| Formula | Symmetry | Case | Functional | Remark | Result |
|---|---|---|---|---|---|
| Mg₂Se₃Te₃Zn₄ | Cm, no. 8 | I-on-Te substitution (next to 4 Zn), 1/9 substitution | MACE-MPA-0 (machine-learned potential) | - | energy of substitution 0.16 eV |
| In₃Tm | Pm3̄m, no. 221 | - | PBEsol | - | net magnetization 0.30 Bohr magnetons per atom |
| AgS₈Sc₅ | I4̄m2, no. 119 | P-on-S substitution (next to 4 Sc), 1/16 substitution | HSE06 | - | energy of substitution 3.43 eV |
| Pd₅SnTe₂ | I4/mmm, no. 139 | - | rVV10 | - | average DOS within approximately ±0.2 eV of the Fermi level 0.409 states/eV per atom; arithmetic mean of the Voigt and Reuss shear moduli 31.84 GPa; VRH-averaged elastic modulus E 80.02 GPa; elastic tensor component C11 104.9 GPa; elastic tensor component C12 43.81 GPa; elastic tensor component C13 36.89 GPa |
| IrSn | P-3m1 | Ge substituting for Ir, 1 in 18 | r2SCAN | - | average DOS within approximately ±0.4 eV of the Fermi level 0.426 states/eV per atom |
| MoP | P3m1 | Sn substituting for Mo, 1 in 18 | vdW-DF3-opt1 | - | average DOS within approximately ±0.4 eV of the Fermi level 0.447 states/eV per atom |
| Al₂ScY | P4/mmm, no. 123 | - | r2SCAN | - | average DOS within approximately ±0.4 eV of the Fermi level 0.441 states/eV per atom; arithmetic mean of the Voigt and Reuss shear moduli 40.08 GPa; VRH-averaged elastic modulus E 101.4 GPa; mixing enthalpy with respect to Pm3̄m YAl and Pm3̄m ScAl 38.21 meV atom⁻¹; Poisson's ratio (Voigt–Reuss–Hill average) 0.265; longitudinal wave speed cL in a polycrystal 5.857 km/s |
| C₃N₄Nb₆Ta | Cm, no. 8 | neutral interstitial B atom, 42 atoms per supercell, pure elements as reference | r2SCAN+SOC | doubtful: it includes the strain energy of another functional's geometry | ΔEf -1.90 eV |
| Au₄MgYZn₂ | - | (112̄0)-cut slab, around 9 Å in thickness | r2SCAN | - | calculated energy gap 0.00 eV |
| Al₂RhRu₂Ta | P4mm, no. 99 | neutral Rh vacancy defect (site 1 of 2), supercell of 48 atoms | PBEsol | - | average DOS within approximately ±0.4 eV of the Fermi level 0.586 states/eV per atom |
| AgCa₃S₈Y₃ | R3̄m, no. 166 | neutral S vacancy defect (5-fold site), supercell of 30 atoms | PBEsol | - | calculated energy gap between occupied and unoccupied states 0.057 eV |
| In₂IrZn | P6₃/mmc, no. 194 | - | optB88-vdW | doubtful: it includes the strain energy of another functional's geometry | heat of formation -0.10 eV per atom |
| TiMo6 | Fmmm | - | EAM (force field) | - | lowest q = 0 optical phonon frequency ν_opt (minus sign if imaginary) 60.07 1/cm |
| AgCuGa₂Pt₄ | Cmmm, no. 65 | - | SG4 | - | average DOS within approximately ±0.4 eV of the Fermi level 0.266 states/eV per atom |
| Li2Ta3N5 | C2/m | Nb substituting for Ta (site 2 of 3), 8.33% Nb | HSEsol | - | average DOS within approximately ±0.4 eV of the Fermi level 0.091 states/eV per atom |
| HfZr2TiS8 | Pm | sheet, 1 layer | HISS | - | calculated energy gap 1.99 eV |
| Al₂Ni₃PdZr₂ | P3m1, no. 156 | Sn-on-Al substitution (next to 3 Ni and 3 Pd), 1/8 substitution | r2SCAN | - | average DOS within approximately ±0.4 eV of the Fermi level 0.565 states/eV per atom |
| Bi₂CaO₄ | R3̄m, no. 166 | 2D form, 2L | sX-LDA | - | ionization energy 4.98 eV |
| Al₄Ir₂RhTi(112̄0) surface | R3̄m, no. 166 | 8.5 Å thick film | r2SCAN | not the ground state | net magnetization 0.03 Bohr magnetons per atom |
| Ag₃NO₃Se | R3c, no. 161 | Sb-on-Ag substitution, 1/12 substitution | HSE06 | - | calculated energy gap between occupied and unoccupied states 1.174 eV |
| Mg2InGa | P4/mmm | neutral In-on-Mg antisite, 32-atom cell | GAM | - | average DOS within approximately ±0.4 eV of the Fermi level 0.385 states/eV per atom |
| L21 Co₂MnSn | - | Ga-on-Sn substitution, with 12.5% gallium | LDA | - | average DOS within approximately ±0.4 eV of the Fermi level 0.544 states/eV per atom; spin polarization ratio near the Fermi energy 35.43 %; net magnetic moment of the simulation cell (spin only) 39.1 Bohr magnetons; largest atomic spin magnetic moment 3.207 Bohr magnetons |
| CNNaS | Pnma, no. 62 | P-on-S substitution, 1/8 substitution | LDA | - | calculated largest gap near EF 2.934 eV; calculated energy gap between occupied and unoccupied states 0.040 eV |
| Pt3TeSe4S | Cm | - | HSE06+D3(BJ) | - | calculated energy gap 0.00 eV |